Calculated properties

Calculations on HF on Co(0001)-(1×1)-H with H in fcc hollow sites (adsorbed without dissociation, 1.19/nm²) with r2SCAN+rVV10 yield a shortest nonbonded distance from adsorbate H to surface Co of 2.87 Å and a largest change in F-H bond length on adsorption of 0.006 Å.